Simulation summary

tetragonal YAgSn2 (No. 123) was studied in DFT-r2SCAN, where its Fermi-level density of states g(E_F) in the presence of SOC equals 0.41 per eV per atom.
orthorhombic Sc2Pt (No. 62) was studied in DFT-r2SCAN, where its Fermi-level density of states g(E_F) in the presence of SOC equals 0.99 per eV per atom and its E_coh with spin-orbit coupling equals 5.44 eV per atom.
Within DFT-r2SCAN, hexagonal La5AuSn3 (No. 193) is found to have a Fermi-level density of states g(E_F) in the presence of SOC of 0.72 per eV per atom.
cubic Rh7Pt (No. 225) was studied in DFT-r2SCAN, where its Fermi-level density of states g(E_F) in the presence of SOC equals 1.28 per eV per atom and its E_coh with spin-orbit coupling equals 5.25 eV per atom.
orthorhombic DyPaPo4 (No. 44) was studied in r2SCAN+rVV10 (remark: 4f levels left out), where its Fermi-level density of states g(E_F) in the presence of SOC equals 0.29 per eV per atom.
monoclinic Ra2SrPaO6 (No. 12) was studied in DFT-r2SCAN, where its Fermi-level density of states g(E_F) in the presence of SOC equals 0.53 per eV per atom.
tetragonal Y5BTe4 (No. 79) was studied in r2SCAN+rVV10, where its Fermi-level density of states g(E_F) in the presence of SOC equals 0.40 per eV per atom.
orthorhombic Y3Au2Zn2Si4 (No. 71) was studied in DFT-r2SCAN, where its Fermi-level density of states g(E_F) in the presence of SOC equals 0.38 per eV per atom.
Within DFT-r2SCAN, monoclinic Hf2TiNi2Pd2As4 (No. 6) is found to have a Fermi-level density of states g(E_F) in the presence of SOC of 0.14 per eV per atom.
rhombohedral AgAu2Zn4 (No. 166) was studied in DFT-r2SCAN, where its Fermi-level density of states g(E_F) in the presence of SOC equals 0.27 per eV per atom.
tetragonal Hf4MoGe3 (No. 140) was studied in DFT-r2SCAN, where its Fermi-level density of states g(E_F) in the presence of SOC equals 0.36 per eV per atom.
Within DFT-r2SCAN, SrPt6B2 (P6/mmm) is found to have a Fermi-level density of states g(E_F) in the presence of SOC of 0.28 per eV per atom.
hexagonal TaV5 (No. 194) was studied in DFT-r2SCAN, where its Fermi-level density of states g(E_F) in the presence of SOC equals 1.07 per eV per atom and its E_coh with spin-orbit coupling equals 5.12 eV per atom.
Within DFT-r2SCAN, WCr3 (Cmcm) is found to have a Fermi-level density of states g(E_F) in the presence of SOC of 0.21 per eV per atom and an E_coh with spin-orbit coupling of 4.37 eV per atom.
Within DFT-r2SCAN, rhombohedral Rb2MgHg3F12 (No. 166) is found to have a Fermi-level density of states g(E_F) in the presence of SOC of 0.29 per eV per atom.
tetragonal VPt6Ga (No. 123) was studied in DFT-r2SCAN, where its Fermi-level density of states g(E_F) in the presence of SOC equals 0.58 per eV per atom.
Within DFT-r2SCAN, monoclinic Sr8PtAgAu2 (No. 10) is found to have a Fermi-level density of states g(E_F) in the presence of SOC of 0.51 per eV per atom.
monoclinic SrAgSnTe3 (No. 11) was studied in r2SCAN+rVV10, where its Fermi-level density of states g(E_F) in the presence of SOC equals 0.50 per eV per atom.
monoclinic Y6Ge2SbTe3 (No. 12) was studied in r2SCAN+rVV10, where its Fermi-level density of states g(E_F) in the presence of SOC equals 0.20 per eV per atom.
Within DFT-r2SCAN, tetragonal YPd15Sb4 (No. 123) is found to have a Fermi-level density of states g(E_F) in the presence of SOC of 0.52 per eV per atom.
Ta5Mo4Pt (P4/mmm) was studied in DFT-r2SCAN, where its Fermi-level density of states g(E_F) in the presence of SOC equals 0.54 per eV per atom.
orthorhombic UIr (No. 63) was studied in DFT-r2SCAN, where its Fermi-level density of states g(E_F) in the presence of SOC equals 1.55 per eV per atom.
hexagonal Sc5MgSn3 (No. 193) was studied in DFT-r2SCAN, where its Fermi-level density of states g(E_F) in the presence of SOC equals 0.60 per eV per atom.
Within r2SCAN+rVV10, trigonal Ba9Sb3N2 (No. 164) is found to have a Fermi-level density of states g(E_F) in the presence of SOC of 0.49 per eV per atom.